Calculated properties

AlB5N6 in R3 by DFT (LDA) => enthalpy of formation -1.43 eV atom⁻¹
ordered Bi$_{2}$Te$_{0.5}$Se$_{2.5}$ in No. 8 by AM05 (remark: doubtful: it includes the strain energy of another functional's geometry) => enthalpy of formation -0.36 eV atom⁻¹